DFT results

According to PBEsol on r2SCAN geometries, beryllium impurity atoms dissolved in trinickel silicide (Ni3Si) (Pm-3m) (chemical potentials bounded by the elemental phases or spontaneous vacancy formation, competing compounds not considered) (remark: the same calculation in r2SCAN missed its lab check; this route is in doubt) has a Ni-rich equilibrium activation enthalpy of diffusion via V_Ni, with its most stable site as the zero of energy of 3.21 eV and a Q (V_Ni mechanism, equilibrium, Si-rich, from the most stable site) of 2.03 eV.